DFT results

HSE run on hydrogen in I4/mmm, no. 139, -2.4% [001] uniaxial strain finished: calculated bandgap = 10.36 eV [lab value: H2 (solid, P63/mmc): optical gap = 10.9 eV (electronic excitation threshold at zero pressure)]
GGA-PBE run on NiAs2Se6 in P-31m finished: calculated bandgap = 0.00 eV
HSE03 run on AgCrHfS4 in P2/m, +0.8% uniaxial strain along [100] finished: calculated bandgap = 1.00 eV
GW (G0W0 from PBE) run on InN3Sc2 in I4/mmm, no. 139 finished: calculated bandgap = 1.49 eV
GGA-PBEsol run on AuCu3Sn4 in C2/m, no. 12, (001) biaxial strain, ε_∥ = +1.6%, ε_⊥ = 0 finished: calculated bandgap = 0.00 eV
AM05 run on ordered LiTa0.5Nb0.5O3 in C2, no. 5 finished: calculated bandgap = 3.75 eV
HSE06@PBE run on MgNb2O9PbSr2 in P-3m1, no. 164 finished: calculated bandgap = 4.79 eV
HSE06@PBE run on sodium tetrathioarsenate in I-43m, no. 217 finished: calculated bandgap = 2.70 eV
r2SCAN+rVV10 run on O4TiW in I-4m2, no. 119, (001)-plane biaxial strain: -2.25% finished: calculated bandgap = 0.00 eV
DFT-LDA run on IrNiSi2 in Pmn21, no. 31, shear strain of +0.75% between the [100] and [001] directions finished: calculated bandgap = 0.00 eV
revPBE+D3(BJ) run on Al3InP4 in Amm2, +2.25% uniaxial strain along [100], other dimensions held finished: calculated bandgap = 1.66 eV
vdW-DF2 run on InSn in Imma, no. 74 (remark: doubtful: it relaxed to a cell whose proportions differ from the given one's by over 8%) finished: calculated bandgap = 0.00 eV [lab value: InSn (phase not stated): band gap = 0 eV (a metal, no gap)]
GGA-PBE run on N3Ta2Zr in C2/m, no. 12 finished: calculated bandgap = 0.00 eV
HSE06@PBE run on ordered In0.5Al0.5N in P3m1, no. 156, (0001) biaxial strain, ε_∥ = +1%, ε_⊥ = 0 finished: calculated bandgap = 2.01 eV [lab value: In0.5Al0.5N (alloy, wurtzite, P63mc): optical gap = 2.56 eV (film, sputtered on sapphire, degenerate n-type 10^20-10^21 cm-3, Burstein-Moss shifted)]
rev-vdW-DF2 run on GePtSiV in Pm, no. 6, (001)-plane biaxial strain: +3% finished: calculated bandgap = 0.00 eV
HSE run on CRh3Sc in Pm-3m, no. 221 finished: calculated bandgap = 0.00 eV